Calculated properties

| Crystal | Symmetry | Method | Remark | Highest zone-center phonon [cm⁻¹] |
|---|---|---|---|---|
| C10H16Li4N2O10 | P-1 | r²SCAN+rVV10 | without LO-TO splitting | 3715 |
| Ca1 Cl1 Fe1 O2 | C2/m | r²SCAN+U | without LO-TO splitting | 634 |
| CoPdPt2O6 | Cmmm | r²SCAN+U | without LO-TO splitting | 728 |
| C₂H₁₄Mn₂N₂O₁₀P₂ | P1 | r²SCAN+U+rVV10 | without LO-TO splitting | 3542 |
| Ba1 Mn2 O7 Si2 | C2/c | r²SCAN+U | without LO-TO splitting | 1011 |
| Ba3 Cl2 Dy2 O5 | I4/mmm | r2SCAN meta-GGA | has imaginary modes; without LO-TO splitting | 691 |
| Mn5B3 | I4/mcm | r2SCAN meta-GGA | without LO-TO splitting | 747 |
| Se2 Tl1 Tm1 | R3̄m | r²SCAN+rVV10 | without LO-TO splitting | 171 |
| Ba3 Ca1 Fe2 O9 | P6₃/mmc | r²SCAN+U | without LO-TO splitting | 755 |
| SrCu2F8 | I422 | r2SCAN meta-GGA | has imaginary modes; without LO-TO splitting | 671 |
| Cr3 F8 In2 | P1̄ | r²SCAN+U+rVV10 | without LO-TO splitting | 531 |
| In₂Te₅(I) | - | r²SCAN+rVV10 | without LO-TO splitting | 203 |
| B1 Bi1 Co2 O10 P2 | P2₁/m | r²SCAN+U | without LO-TO splitting | 1164 |
| Ag4 Ni3 O10 Sb2 | C2/m | r²SCAN+U | without LO-TO splitting | 676 |
| Cr4 F11 O1 | P1 | r²SCAN+U | without LO-TO splitting | 653 |
| Pr1 Zn2 | Imma | r2SCAN meta-GGA | without LO-TO splitting | 177 |
| Al1 Cr2 O6 Sc1 | R3 | r²SCAN+U | without LO-TO splitting | 686 |
| NaTm(SO4)2 | P21/m | r2SCAN meta-GGA | without LO-TO splitting | 1291 |
| SrLa3MgAlO8 | Amm2 | r2SCAN meta-GGA | without LO-TO splitting | 738 |
| SrVF6 | P-1 | r²SCAN+U | without LO-TO splitting | 631 |
| Cs1 I1 O4 | Pnma | r2SCAN meta-GGA | without LO-TO splitting | 877 |
| LiGaBr3 | P21/m | r²SCAN+rVV10 | without LO-TO splitting | 316 |
| Na5 Nb1 O5 | C2/c | r2SCAN meta-GGA | without LO-TO splitting | 742 |
| Sr5CaO6 | C2/m | r2SCAN meta-GGA | without LO-TO splitting | 443 |